LDA gives stannite Cu2ZnGeSe4 (I-42m) (+2% biaxial strain in the (100) plane, other dimensions held) an energy relative to the unstrained cell of 8.103 meV/atom and a mean in-plane stress, positive in tension of 2.972 GPa.
PBEsol predicts that SrBi2SnO6 (R3, no. 146) (-2.4% biaxial strain in the (10-10) plane) has an energy relative to the unstrained cell of 4.137 meV/atom and a mean in-plane stress, positive in tension of -1.755 GPa.
PBEsol predicts that Mo3RuCN (Imm2, no. 44) (+1% uniaxial strain along [100], other dimensions held) has an energy relative to the unstrained cell of 2.133 meV/atom and a uniaxial stress, positive in tension of 5.961 GPa.
N12 predicts that hexagonal-diamond Ge (P63/mmc, no. 194) (+1.5% shear strain between [0001] and [1-100]) has an energy relative to the unstrained cell of 0.588 meV/atom and a shear stress of 0.577 GPa.
PBEsol gives Na2BePbP2 (P3m1) (-3% biaxial strain in the (0001) plane, other dimensions held) an energy relative to the unstrained cell of 18.59 meV/atom and a mean in-plane stress, positive in tension of -4.702 GPa.
PET-OMat-S (machine-learned potential) gives Cu2Al3 (P-3m1, no. 164) (+0.8% biaxial strain in the (10-10) plane) an energy relative to the unstrained cell of 0.908 meV/atom and a mean in-plane stress, positive in tension of 1.233 GPa.
SCAN predicts that TaP (I41md) (+3% biaxial strain in the (100) plane, other dimensions held) has an energy relative to the unstrained cell of 38.96 meV/atom and a mean in-plane stress, positive in tension of 12.87 GPa.
rev-vdW-DF2 gives KSbI4 (C2/m, no. 12) (+1.5% biaxial strain in the (100) plane, other dimensions held) an energy relative to the unstrained cell of 1.586 meV/atom and a mean in-plane stress, positive in tension of 0.395 GPa.
r2SCAN predicts that In5GaSb6 (C222) (+1% biaxial strain in the (010) plane) has an energy relative to the unstrained cell of 1.170 meV/atom and a mean in-plane stress, positive in tension of 0.576 GPa.
r²SCAN-L predicts that CaAl2As2 (R-3m, no. 166) (+1.8% shear strain between [1-100] and [11-20]) has an energy relative to the unstrained cell of 1.451 meV/atom and a shear stress of 0.889 GPa.
PET-OMAD-S (machine-learned potential) gives La2NiGa10 (I4/mmm, no. 139) (+2% biaxial strain in the (100) plane) an energy relative to the unstrained cell of 2.186 meV/atom and a mean in-plane stress, positive in tension of 0.780 GPa.
AM05 gives RuAl2 (I4/mmm, no. 139) (+0.75% biaxial strain in the (100) plane) an energy relative to the unstrained cell of 1.555 meV/atom and a mean in-plane stress, positive in tension of 2.449 GPa.
PET-MAD-S 1.6 (machine-learned potential) predicts that Cr (Im-3m, no. 229) (+1% biaxial strain in the (001) plane, other dimensions held) has an energy relative to the unstrained cell of 3.074 meV/atom and a mean in-plane stress, positive in tension of 4.164 GPa.
rVV10 gives WMo2Te6 (C2/m, no. 12) (+2.4% biaxial strain in the (001) plane, other dimensions held) an energy relative to the unstrained cell of 7.786 meV/atom and a mean in-plane stress, positive in tension of 1.810 GPa.
PBEsol gives rock salt TlCl (Fm-3m, no. 225) (-2% biaxial strain in the (110) plane) an energy relative to the unstrained cell of 2.883 meV/atom and a mean in-plane stress, positive in tension of -0.702 GPa.
r2SCAN predicts that Li3PO4 (Pnma, no. 62) (+3% biaxial strain in the (010) plane) has an energy relative to the unstrained cell of 6.530 meV/atom and a mean in-plane stress, positive in tension of 3.550 GPa.